We ran the RPA on formation and cohesion (on r2SCAN's orbitals) on antiperovskite InCo3N and found that its atomisation energy per atom within the random phase approximation (RPA) is 3.99 eV/atom.
When FeAsS (P21/c) is calculated with the RPA on formation and cohesion (on r2SCAN's orbitals), the atomisation energy per atom within the random phase approximation (RPA) is 3.72 eV/atom.
When lautite (CuAsS) is calculated with the RPA on formation and cohesion (on r2SCAN's orbitals), the atomisation energy per atom within the random phase approximation (RPA) is 3.18 eV/atom.
We ran the RPA on formation and cohesion (on r2SCAN's orbitals) on Bi2AlIn (I-42d) and found that its atomisation energy per atom within the random phase approximation (RPA) is 2.70 eV/atom.
We ran the RPA on formation and cohesion (on r2SCAN's orbitals) on Ti3SiN (Cmcm) and found that its atomisation energy per atom within the random phase approximation (RPA) is 5.78 eV/atom.
When Co3Mn2Si (Cmmm) is calculated with the RPA on formation and cohesion (on r2SCAN's orbitals), the atomisation energy per atom within the random phase approximation (RPA) is 3.90 eV/atom.
When Zr4N3 (C2/m) is calculated with the RPA on formation and cohesion (on r2SCAN's orbitals), the atomisation energy per atom within the random phase approximation (RPA) is 7.07 eV/atom.
When MoSi2-type Zr2Pd (I4/mmm) is calculated with the RPA on formation and cohesion (on r2SCAN's orbitals), the atomisation energy per atom within the random phase approximation (RPA) is 5.66 eV/atom.
When Zr2HfN (Cmc2_1) is calculated with the RPA on formation and cohesion (on r2SCAN's orbitals), the atomisation energy per atom within the random phase approximation (RPA) is 6.72 eV/atom.
When MoSi2-type Ti2Pd (I4/mmm) is calculated with the RPA on formation and cohesion (on r2SCAN's orbitals), the atomisation energy per atom within the random phase approximation (RPA) is 4.71 eV/atom.
When Sn2Nb (Fddd) is calculated with the RPA on formation and cohesion (on r2SCAN's orbitals), the atomisation energy per atom within the random phase approximation (RPA) is 4.75 eV/atom.
When Zr3RuO (Cmcm) is calculated with the RPA on formation and cohesion (on r2SCAN's orbitals), the atomisation energy per atom within the random phase approximation (RPA) is 6.75 eV/atom.
When Al2MnSi (P4_2/mnm) is calculated with the RPA on formation and cohesion (on r2SCAN's orbitals), the atomisation energy per atom within the random phase approximation (RPA) is 3.59 eV/atom.
We ran the RPA on formation and cohesion (on r2SCAN's orbitals) on AlB2-type ZrB2 and found that its atomisation energy per atom within the random phase approximation (RPA) is 6.77 eV/atom. In experiments on it, the cohesive energy is 7.11 eV per atom (hexagonal, atomization energy from thermochemical data at 298 K).
When ZrNb2C2 (Immm) is calculated with the RPA on formation and cohesion (on r2SCAN's orbitals), the atomisation energy per atom within the random phase approximation (RPA) is 7.56 eV/atom.
We ran the RPA on formation and cohesion (on r2SCAN's orbitals) on Co5Fe11 (P4/mmm) and found that its atomisation energy per atom within the random phase approximation (RPA) is 4.27 eV/atom.